Simulation summary

With transition-state theory on rev-vdW-DF2//r2SCAN+rVV10, we obtain for the reaction O-H* + AlMe2(OiPr) → O-AlMe(OiPr)* + CH4 (AlMe2(OiPr) = isopropoxodimethylaluminium) at a full inhibitor layer of (dimethylamino)trimethylsilane (bound by SiMe3(NMe2) + H* → SiC3H9* + C2H7N; 2.8 per nm²) on a-SiO2 with a surface OH coverage of 4.1 per nm² (cell footprint 1.45 nm², gas pressure set to 10 Pa) (remark: not checked against measurements; one patch of a glass that a learned potential made; the slab has a lower form; with estimated vibrations) a log10(net TOF / s⁻¹) at 150 °C, without competing reactions of -9.9, a log10(net TOF / s⁻¹) at 250 °C, without competing reactions of -8.8 and a log10(net TOF / s⁻¹) at 350 °C, without competing reactions of -8.1.